Computed values

Q: What does hybrid DFT (HSE06) give for diffusion of the O vacancy along the (101) twin boundary in monoclinic ZrO2 (charge +2) (remark: not checked against measurements; no finite-size charge correction)?
A: The migration barrier E$_{m}$, [010] direction is 1.38 eV, the migration barrier E$_{m}$, [$\bar{1}$01] direction is 0.78 eV and the minimum migration barrier over directions, relative to the bulk value is 0.03 eV.

Task: estimate the DFT-PBEsol result for diffusion of the Al self-interstitial along the metastable form of the coincidence interface of Al-terminated θ-CuAl2(001) with Ta-terminated WC-type TaN(0001) (near-coincidence 3:15 cell, rotated through 15°, TaN layer under 0.1% and -3.7% in-plane strain) (remark: the same calculation in r2SCAN missed its lab check; an idealized interface; the defect's lowest form includes an antisite, and might come apart; the clean interface may be only metastable).
Answer: migration barrier E$_{m}$, [010] direction 1.20 eV, migration barrier E$_{m}$, [$\bar{1}$00] direction 1.20 eV, minimum migration barrier over directions, relative to the bulk value 0.32 eV and migration barrier in the easiest direction minus the bulk's, plus the segregation energy -1.45 eV